[CHGNet 0.3.0 (machine-learned potential)] MoTaN2 (No. 187), under an applied pressure of 4 GPa: volume = 10 Å³ per atom
[PET-OMAD-S+D3(BJ) (machine-learned potential)] In2Ga2SSe3 (R3m): lowest optical phonon at the zone centre (negative if imaginary) = 16.72 cm⁻¹
[r²SCAN+D3(BJ)] TiCl4 (P2/c): calculated band gap = 2.7 eV
[DFT (PBEsol)] ordered Na0.75Li0.25S (No. 164), (0001) biaxial strain, ε = +2.4% (remark: doubtful): mean electron effective mass = 0.92 electron masses
[PET-OMAD-S (machine-learned potential)] Ga2In5NAs6 (No. 160) (remark: without LO-TO splitting): highest zone-center phonon frequency = 493 cm⁻¹
[DFT (PBEsol)] Cu4Zr3Si2 (No. 189): formation energy = -0.6 eV per atom
[DFT (PBE)] Ti4CN3 (No. 166): density of states within about 0.2 eV of the Fermi level = 0.379 states/eV per atom
[HSE06@PBE] TaYO4 (No. 115), under an applied pressure of 3 GPa: calculated band gap = 4.4 eV [experiment: TaYO4 (phase not stated) at ambient pressure: optical gap 5.1 eV (absorbance spectrum)]
[WC] WMo3S8 (P-6m2): mean electron effective mass = 0.57 electron masses
[SevenNet-l3i5 (machine-learned potential)] SnAgAl3 (No. 8): volume = 19 Å³ per atom
[DFT (PBE)] In3Ag5Cu2 (No. 6), under an applied pressure of 1.5 GPa: volume = 19 Å³ per atom
[HSE06 hybrid DFT] ordered Ge0.5Si0.5O2 (No. 65): calculated band gap = 4.7 eV